formula  case  functional  remark  electron-impact ionisation rate coefficient for Maxwellian electrons at kT = 2 eV [m³/s]  electron-impact ionisation rate coefficient for Maxwellian electrons at kT = 3 eV [m³/s]  electron-impact ionisation rate coefficient for Maxwellian electrons at kT = 5 eV [m³/s]  electron-impact ionisation rate coefficient for Maxwellian electrons at kT = 10 eV [m³/s]
gaseous In(O)H  name: hydridooxoindium  binary-encounter-Bethe (BEB) theory on G0W0 levels//ωB97X-D3(BJ)  not checked against measurements  3e-16  2.1e-15  1.1e-14  5.2e-14